Calculated properties

a shorted capacitor of polar (Pca21) Hf0.5Zr0.5O2 (001) between Mo(110) electrodes, 8 cation planes thick, ordered alloy, bcc Mo strained to fit the film, abrupt single-domain model, polarization counted from cubic fluorite, polarized from bottom to top, with one added O atom between cation planes 7 and 8 from the bottom, one per 79 Å², neutral cell by PBEsol on r2SCAN+rVV10 geometries (remark: not checked against measurements; the defect may be spread over several sites) → oxygen insertion energy referenced to O<sub>2</sub> at 0 K, uncorrected -3.00 eV